Computed values

MgRu (P41); r2SCAN; formation energy -0.07 eV/atom
MgHgSi2P4 (I-4); r2SCAN; formation energy -0.33 eV/atom
tetragonal tantalum molybdenum carbide TaMo4C (I4/mmm), compare: mixture; BEEF-vdW; formation energy in BEEF-vdW -0.202 eV per atom; spread of the formation energy over BEEF-vdW's ensemble 0.067 eV per atom; spread of the energy above the mixture of its competing phases 4 meV per atom; share of the ensemble in which it lies below the mixture of its competing phases 93 %
tetragonal strontium gold oxide Sr3Au2O4 (P42/nmc); r2SCAN; formation energy -2.04 eV/atom
cubic sodium barium iodide Na6BaI8 (Fm-3m); r2SCAN; volume 37.4 Å³/atom
Cs2Te (I-42d); r2SCAN+rVV10; volume 60.7 Å³/atom
triclinic zinc tin oxide Zn2Sn2O5 (P-1), without spin polarization; r2SCAN+U+rVV10; calculated least direct gap 1.57 eV
monoclinic strontium yttrium oxide Sr2Y2O5 (P21/m); r2SCAN; density 5.20 g/cm³; energy above competing phases 34 meV/atom; cohesive energy 6.34 eV/atom
hexagonal molybdenum nitride MoN2 (P-6m2); r2SCAN; density 7.23 g/cm³; energy above competing phases 47 meV/atom
monoclinic In2AsN (P21); r2SCAN+rVV10; net magnetic moment 0.00 μB/atom
orthorhombic aluminum sulfide Al2S3 (Pbcn); r2SCAN; volume 16.9 Å³/atom
orthorhombic sodium manganese chromium oxide NaMnCrO4 (Imma); HSE06 fit to orders, Monte Carlo; Curie temperature by the fit to orders in HSE06 36 K
triclinic lanthanum iron telluride La2FeTe4 (P-1); r2SCAN+rVV10; largest atomic moment 2.80 μB; magnetisation 0.00 T; size of the spin polarisation at Fermi level 0.00 %; lead of parallel spins over the best other order -34 meV per magnetic atom
rhombohedral Be4BC2 (R-3m); HSE06; calculated band gap 0.55 eV
BaSr5As3 (P1); r2SCAN; formation energy -1.09 eV/atom
rhombohedral zirconium carbide Zr2C (R-3m); r2SCAN; net magnetic moment 0.00 μB/atom